Simulation summary

- amorphous ternary oxide containing gallium and zinc in a mole ratio of 2 to 1, O atom (neighbours Ga at 1.81 Å (which has 4 O), Ga at 1.84 Å (5 O), Zn at 2.06 Å (4 O); 3.53 Å from the defect) at an O vacancy (charge 0; the missing O was bonded to 2 Ga and 1 Zn; nearest metals Ga at 1.4 Å, Ga at 1.6 Å, Zn at 2.4 Å, Ga at 3.1 Å and Ga at 3.3 Å): HSE06 ΔSCF on r2SCAN geometries (remark: not checked against measurements; a learned potential made the glass) core-level O 1s binding-energy shift (relative to its element's mean in the defect-free film) -0.50 eV
- gas-phase oxidative-addition pathway from Co(CO)₃ + CH₃OH to CoH(CH₃O)(CO)₃: r2SCAN-D4//ωB97X-D3(BJ) (remark: the same calculation in ωB97M-V missed its lab check on activation energies) activation enthalpy at 298 K (from separated reactants, doublet path) 63.2 kJ/mol
- pristine (100) facet of TiN, one impact of a neutral 25 eV Cl atom, perpendicular incidence, aimed at a spot 0.1 Å from the uppermost Ti, trajectory missing an Ti at 0.2 Å depth by 0.10 Å and an N at 2.2 Å depth by 0.10 Å, substrate temperature 0 K, depths below the highest host atom, negative above it: r2SCAN molecular dynamics (remark: one trajectory, not a mean) kinetic energy of the slab (at 0.7 fs) 0.00 eV, kinetic energy of the slab (at 5.8 fs) 0.04 eV, kinetic energy of the slab (at 10.9 fs) 0.15 eV, kinetic energy of the slab (at 16.2 fs) 0.27 eV, kinetic energy of the slab (at 20.3 fs) 6.10 eV, kinetic energy of the slab (at 31.9 fs) 13.70 eV
- the reaction Rh(EtCp)(chd)* → Rh(chd)* + (EtCp)* on Rh(111) precovered with 7.6 CO per nm², 1.57 nm² cell, chd: 1,3-cyclohexadiene: rev-vdW-DF2 (remark: this method missed its lab check on clean surfaces' barriers; a lower path may have been missed; DFT didn't follow the whole path) activation barrier from the adsorbed reactant 0.43 eV
- OH-terminated α-cristobalite SiO₂(101) with 4.9 single Si-OH groups per nm², band of the antisymmetric W-F stretch of F bonded to W (mixed with the motion of the slab's own bonds; the higher in wavenumber of 2 such; 2 modes per cell) at the reacting site after the step O-SiMe3* + WF6 → O-WF5* + SiMe3F (earlier: SiMe3(NMe2) binds at O-H and loses NMe2 as HNMe2), lateral cell size 1.6 nm²: DFT-PBEsol (remark: such values missed their lab check in r2SCAN+rVV10; the product may have lower forms; less sure, as it couples to atoms that were held) harmonic wavenumber (intensity-weighted mean) 672 cm-1
- InP in F4̄3m, no. 216, ordered alloy with Bi on 1 of 8 P sites, neutral In₈P₇Bi supercell, space group F4̄3m, (111)[112̄] shear, all other stress components relaxed: DFT-r2SCAN strain energy (at 35% shear strain) 152.3 meV/atom, strain energy (at 38.5% shear strain) 172.0 meV/atom, strain energy (at 42% shear strain) 192.2 meV/atom
- layered hexagonal (held flat) AlN with Mg on 25% of the cation sites and W on 8.33% of the cation sites, stress-free, one quasi-random Al32Mg12W4N48 cell: r2SCAN+rVV10 (remark: not checked against measurements) lattice constant a 3.394 Å, lattice constant c 4.204 Å
- the aqueous cleavage of the Si-Cl bond of Si(SiH3)3-Cl (a cluster model of silicon after a halogen's etch) by H3PO4, 3 further explicit waters, etchant at 1 mol/L, associative path: PBE0-D3(BJ)/SMD//B3LYP-D4 (remark: this method missed its lab check; the change with temperature is unreliable; rough, as its top isn't a saddle) log10 of the Eyring rate per bond in s⁻¹ (80 °C, 1 mol/L of etchant) 3.8, log10 of the Eyring rate per bond in s⁻¹ (160 °C, 1 mol/L of etchant) 3.4
- cubic BAs in F4̄3m, no. 216, complex formed by C at the As position and C at the As position (C_As–C_As), charge 0, Cs symmetry, local vibrational mode: the 7th highest of 12 found about its light atoms, in a phonon gap: DFT-r2SCAN (remark: its lab check passed, but had no case like this; the structure may be metastable in r2SCAN; a nearby empty level may soften the modes too much; further local modes may be missing) harmonic wavenumber 437 cm-1, harmonic wavenumber (¹³C in place of ¹²C at both of the defect's C) 431 cm-1
- amorphous ternary oxide containing gallium and zinc in a mole ratio of 1 to 5, Ga atom (bonded to 4 O; 3.58 Å from the defect) at an O vacancy holding one H (charge -1; as H on metal; the missing O was bonded to 4 Zn; nearest metals Zn at 1.6 Å, Zn at 1.7 Å, Zn at 1.7 Å, Zn at 2.2 Å and Zn at 3.5 Å): LAK on r2SCAN geometries (remark: such values missed their lab check; a learned potential made the glass; metals trap two of the electrons, and in HSE06 such forms are almost never as stable as charge +1) quadrupole coupling C_Q of ⁷¹Ga 11.1 MHz
- a Ge dangling bond (backed by two Ge and one O) near the interface of HfO2 on Ge(001), 0.4 Å into the Ge from interface 2, the lower (001) face of Ge against HfO2, total charge 0, reaction: among the atoms of Ge-H + HF, a step that breaks Ge-H, O-Hf, Hf-O, O-H and Hf-F and forms Ge-F, Hf-O and H-H: HISS (remark: one path at one site in one model; a more direct path may be much lower; an end point may not be fully relaxed; may include a change elsewhere in the stack; more than one step, with one saddle converged; not checked against measurements) reverse barrier 0.33 eV
- monoclinic ZrO₂ in P2₁/c, no. 14, Mn interstitial (Mnᵢ), ground-state configuration along the migration path: DFT-r2SCAN (remark: a rival form or path lies close; not checked against measurements) relaxation volume (charge +2, Fermi level at the valence band top) 6.6 Å³, relaxation volume (charge +2, Fermi level at the conduction band bottom) 6.9 Å³
- amorphous In-Ga oxide (In:Ga = 3:1), O atom (bonded to 4 In; 3.63 Å from the defect) at an O vacancy holding one H (charge +1; as H on metal; the missing O was bonded to 3 In and 1 Ga; nearest metals Ga at 2.0 Å, In at 2.1 Å, In at 2.2 Å, In at 2.4 Å and In at 3.6 Å): DFT-r2SCAN (remark: not checked against measurements; a learned potential made the glass; without the cell's charged background, about 0.2 eV higher per unit of positive charge; with the core hole its sign may differ) initial-state O 1s binding-energy shift (relative to its element's mean in the defect-free film) -0.14 eV, initial-state O 1s binding-energy shift (relative to the same atom without the defect) 0.05 eV
- gaseous Mo(C4H6)(CO)2, name: (butadiene)dicarbonylmolybdenum: binary-encounter-Bethe (BEB) theory on G0W0 levels//ωB97X-D3(BJ) (remark: not checked against measurements) peak total electron-impact ionization cross section 23.7 Å², electron energy at the peak of the ionization cross section 74 eV
- AlP (F-43m) with Mg on 6.25% of the Al sites (1.5×10²¹ cm⁻³), periodic array of neutral dopants, at the undoped r2SCAN lattice, no spin-orbit coupling: TASK on r2SCAN geometries (remark: the same calculation in HSE06 missed its lab check) optical effective mass (undoped host with as many holes in rigid bands) 0.653 m_e, unscreened plasma energy (undoped host with as many holes in rigid bands) 1.79 eV
- wurtzite-type AlN with zinc substituted on 16.7% and silicon on 16.7% of the cation sites, film orientation (0001), biaxial strain +3%, one Al₃₂Zn₈Si₈N₄₈ SQS, switching path: uniform, via layered hexagonal: DFT-PBEsol (remark: not checked against measurements) switching barrier 283.6 meV per formula unit, energy of the reversed state relative to the start, with the dopants left in place -0.2 meV per formula unit, spontaneous polarization (half the charge switched along c) 124.0 μC/cm²